Computed values

| formula | system | method | remark | result |
|---|---|---|---|---|
| Ta_n (n = 3) on O-precovered W(110) (½ ML O in threefold hollows, 2×1 periodicity) | lowest form found, including any reaction with the surface | r2SCAN+rVV10 | it reacts with the surface, and a lower structure may well be missing | shortest Ta-Ta bond length in the cluster 3.01 angstrom; shortest bond length to surface O 1.87 angstrom; total Bader charge of the cluster 4.83 e; net spin magnetization of the cluster by Hirshfeld partitioning 0.0 Bohr magnetons; adhesion energy relative to the free cluster frozen in its supported geometry (positive = bound) 20.74 eV |
| 4-atom Ta cluster on the β-Si<sub>3</sub>N<sub>4</sub>(10-10) surface terminated by 4.5 NH<sub>2</sub> and 4.5 NH per nm² | lowest heaped or upright form | r2SCAN+rVV10 | may include a change of the surface itself | shortest Ta-Ta bond length in the cluster 2.57 angstrom; shortest bond length to surface H 2.07 angstrom; total Bader charge of the cluster 0.45 e; net spin magnetization of the cluster by Hirshfeld partitioning 0.2 Bohr magnetons; adhesion energy relative to the free cluster frozen in its supported geometry (positive = bound) 3.76 eV |